First-principles data

* hawleyite (cadmium sulphide), Re-on-Cd substitution: DD-RSH-CAM distance from the Re atom to its nearest neighbour, S (charge +3) 2.20 Å, displacement of the Re atom from the lattice site (charge +3) 0.02 Å, distance from the Re atom to its nearest neighbour, S (charge +2) 2.26 Å, displacement of the Re atom from the lattice site (charge +2) 0.03 Å, distance from the Re atom to its nearest neighbour, S (charge +1) 2.30 Å, displacement of the Re atom from the lattice site (charge +1) 0.03 Å